Simulation summary

Mo(110)-(2×1)-O (θ = 1/2, 3-fold hollow sites), C atom (bonded to 2 H and 2 C; one of 2 alike) of intact adsorbed BuNH2, coverage = 0.89/nm2 by PBEsol ΔSCF on r2SCAN+rVV10 geometries (remark: its lab check passed, but had no case like this; the hole is probably overscreened in this small cell) => core-level C 1s binding energy (from the Fermi level, calibrated to one measured line) 285.08 eV
elementary step CCHCHCCHCC* + * → CHCHC* + CCHCC* on Ru(10-15) by harmonic transition-state theory on RPBE//rev-vdW-DF2 => log10 of the forward rate constant in s⁻¹ (200 °C) 0.6, log10 of the forward rate constant in s⁻¹ (300 °C) 2.8, log10 of the forward rate constant in s⁻¹ (400 °C) 4.4, log10 of the backward rate constant in s⁻¹ (300 °C, per site at unit coverages) 2.0
amorphous organosilicate dielectric (SiCOH) containing one -CH3 group per silicon atom (simulated as Si22C22O33H66), reaction Si-O + HF → Si-F + H-O of one molecule with one Si-O bond, one representative site, d(Si–O) = 1.62 Å, ∠Si–O–Si = 150°, attacked Si bound to 3 O + 1 C, leaving O to 2 Si by r2SCAN on r2SCAN+rVV10 geometries (remark: not checked against measurements; the glass is a bond-switching model) => energy of the molecule beside the bond before it reacts (relative to the free gas and the empty glass) -0.40 eV
SnS-type monolayer of SnTe at the transition state of uniform polarization reversal, doped by two symmetric gates, carriers at 300 K, atoms held fixed by r2SCAN+rVV10 (remark: not checked against measurements) => electronic free energy relative to its polar form with 10×10¹³ holes per cm² 10.54 meV per 4-atom cell, electronic free energy relative to its polar form with 3×10¹³ holes per cm² 11.11 meV per 4-atom cell, electronic free energy relative to its polar form with 1×10¹³ holes per cm² 10.62 meV per 4-atom cell, electronic free energy relative to its polar form with no carriers 10.37 meV per 4-atom cell, electronic free energy relative to its polar form with 1×10¹³ electrons per cm² 6.92 meV per 4-atom cell, electronic free energy relative to its polar form with 3×10¹³ electrons per cm² 0.29 meV per 4-atom cell
a-InGaZnO (In:Ga:Zn = 5:1:6), In atom (bonded to 5 O; 3.13 Å from the defect) at interstitial H (charge +1; as a hydroxyl; nearest metals Zn at 2.5 Å, In at 2.6 Å, In at 2.7 Å, In at 3.1 Å and Ga at 3.2 Å) by HSE06 on r2SCAN geometries (remark: such values missed their lab check, which had only other elements; a learned potential made the glass) => quadrupole coupling C_Q of ¹¹⁵In 155 MHz
isolated F⁰–Kr⁰ atom pair, pair potential normalized to the Coulomb repulsion of the bare nuclei, lowest electronic state obtained by scalar-relativistic r2SCAN (remark: not checked against measurements) => screening function (0.15 Å apart) 0.345, screening function (0.2 Å apart) 0.268, screening function (0.25 Å apart) 0.214, screening function (0.3 Å apart) 0.169, screening function (0.35 Å apart) 0.135, screening function (0.4 Å apart) 0.108
adsorbed platinum cluster of 6 atoms on clean monoclinic HfO2(-111), most stable configuration found, no reaction with the surface by rev-vdW-DF2 (remark: the same calculation in r2SCAN+rVV10 missed its lab check; rests on an intact structure that is metastable against reacting with the surface) => binding energy per atom against isolated adatoms (positive if bound) 1.29 eV, energy to detach one atom as an isolated adatom 1.31 eV, energy per atom relative to the bulk metal 1.56 eV, energy to split into adsorbed clusters of 4 and 2 atoms 1.70 eV, energy to split into adsorbed clusters of 3 and 3 atoms 1.37 eV
gaseous MnS, name: manganese monosulfide by ωB97M-V//ωB97X-D3(BJ) (remark: spin-contaminated) => change in the cation's energy on relaxing from the neutral's geometry -0.08 eV
the reaction CH3CH(CH3)OH* → CH3CH(CH3)O* + H* on W(110) by r2SCAN+rVV10//rev-vdW-DF2 (remark: the same calculation in rev-vdW-DF2 missed its lab check) => activation barrier from the adsorbed reactant 0.27 eV, energy of the transition state relative to the gas-phase reactant -0.94 eV
interstitial B at the (112)[1-10] symmetric tilt grain boundary in C11b MoSi2, solute coverage 2.44 atoms/nm² by LAK + Landauer transport (remark: the same calculation in r2SCAN missed its lab check on pure metals' clean boundaries; may not be converged; sensitive to the cell, as the crystal has few channels) => specific resistance added to the clean boundary's -2.2 fΩ m², specific resistance 14.2 fΩ m², mean electron reflection probability 62.3 %, Landauer conductance per area 0.04392 ×10¹⁵ S/m²
gas-phase reaction BCl2(OSiH3) → BCl2 + OSiH3 by PBE0-D3(BJ) => B-O distance to the leaving ligand in the reactant 1.332 Å, total Wiberg-Mayer bond order to the leaving ligand 1.19, relaxed force constant of the bond that breaks 684 N/m, Bader charge on the leaving ligand in the reactant -0.78 e, electronic dissociation energy to unrelaxed fragments 622 kJ/mol
reaction of aqueous RuO2F2(H2O) with HF to form RuOF3(OH)(H2O) by ωB97M-V/SMD//B3LYP-D4 with no outer waters (remark: not checked against measurements, and ωB97M-V/SMD's mean absolute error on binding constants is 8.1 log units) => log10 of the equilibrium constant at 25 °C -6.0, standard Gibbs energy of reaction at 25 °C 34.1 kJ/mol
tetragonal (P4mm) BaTiO3(001) sandwiched between RuO2-terminated SrRuO3(001) electrodes under short-circuit conditions, 17 cation planes thick, ending in BaO, cubic perovskite SrRuO3 strained to fit the film, abrupt single-domain model, with La in place of all the outermost cations at its top interface, polarized away from the top interface, reached by spontaneous reversal from the opposite polarity by TASK on r2SCAN+rVV10 geometries (remark: not checked against measurements; sensitive to spin; a band edge is near the Fermi level in r2SCAN+rVV10, so carriers may spill into the film) => out-of-plane electric field in the film (negative if it opposes the polarization) -0.8 MV/cm
gaseous As(O)H, name: hydridooxoarsenic by ωB97X-D3(BJ) => zero-point energy 0.245 eV
iPrOH adsorbed on bare amorphous InGaZnO4, molecular adsorption, coverage 0.86 nm⁻² by r2SCAN+rVV10 (remark: not checked against measurements; one small patch, and a learned potential made the glass) => adsorption energy (negative if bound) -1.82 eV
Si(100)-(2×1):H with one H bonded to each Si of every dimer, band of the Si-Cl stretch of Cl bonded to Si (mixed with the motion of the slab's own bonds; one mode per cell) at the reacting site after the step Si-H* + HfCl4 → Si-Cl* + HfHCl3, slab model with a cell area of 1.2 nm² by PBEsol (remark: not checked against measurements; the product may have lower forms; rough, from few k-points) => infrared intensity (per cell, summed over both in-plane directions) 16 km/mol